First-principles data

Ba<sub>2</sub>SrAu (space group P4/mmm, #123); PET-MAD-S 1.6 (machine-learned potential) (remark: without LO-TO splitting); highest zone-center phonon frequency 85 cm-1
Ga3AlN3Sb (space group Cm), -1.2% biaxial strain in the (001) plane; GGA-PBEsol (remark: without LO-TO splitting); highest zone-center phonon frequency 603 cm-1
Ti4Ni4In2BiSb (space group I-4); HSE (remark: without LO-TO splitting); highest zone-center phonon frequency 265 cm-1
LiBiTe<sub>2</sub> (space group R-3m, #166); PET-OMAD-S (machine-learned potential) (remark: without LO-TO splitting); highest zone-center phonon frequency 212 cm-1
KBrF<sub>2</sub> (space group R-3m, #166); r²SCAN (remark: without LO-TO splitting); highest zone-center phonon frequency 458 cm-1
BaFeO<sub>3</sub> (space group Pm-3m, #221), biaxially strained by -0.75% in the (001) plane; r²SCAN (remark: without LO-TO splitting); highest zone-center phonon frequency 460 cm-1
Ag<sub>2</sub>CdSiSeTe<sub>3</sub> (space group Cm, #8), biaxially strained by -2.4% in the (100) plane; HISS (remark: without LO-TO splitting); highest zone-center phonon frequency 414 cm-1
TiTa<sub>2</sub>Nb<sub>2</sub> (space group C2/m, #12); GGA-PBEsol (remark: without LO-TO splitting); highest zone-center phonon frequency 186 cm-1
Hf<sub>3</sub>TaO (space group Pm-3m, #221), +1.5% [110] uniaxial strain; PET-OMat-S (machine-learned potential) (remark: without LO-TO splitting); highest zone-center phonon frequency 475 cm-1
Cu2Sb-type MnGeAl (space group P4/nmm); GGA-PBEsol (remark: without LO-TO splitting); highest zone-center phonon frequency 361 cm-1
GaAsO<sub>4</sub> (space group I4<sub>1</sub>/amd, #141); GGA-PBEsol (remark: without LO-TO splitting); highest zone-center phonon frequency 884 cm-1
W<sub>2</sub>N (space group P6<sub>3</sub>/mmc, #194), biaxially strained by +1.6% in the (0001) plane; HSE (remark: without LO-TO splitting); highest zone-center phonon frequency 584 cm-1
CaHg2Cd2S5 (space group Imm2); GGA-PBEsol (remark: without LO-TO splitting); highest zone-center phonon frequency 319 cm-1
Mg<sub>4</sub>CdS<sub>5</sub> (space group I-4m2, #119); r²SCAN (remark: without LO-TO splitting); highest zone-center phonon frequency 411 cm-1
rock-salt CrC, +1.6% (110) biaxial strain, out-of-plane dimension fixed; PET-OMat-S (machine-learned potential) (remark: without LO-TO splitting); highest zone-center phonon frequency 383 cm-1
La<sub>3</sub>AuIn<sub>2</sub> (space group P4/mmm, #123); HSE12 (remark: without LO-TO splitting); highest zone-center phonon frequency 113 cm-1